[DFT (r2SCAN)] cubic TiTaRu2 (Fm-3m, #225), neutral Ru-site vacancy, 32-site supercell, all Δμ = 0 relative to the elemental phases (remark: doubtful: it includes the strain energy of another functional's geometry): E_form = 1.59 eV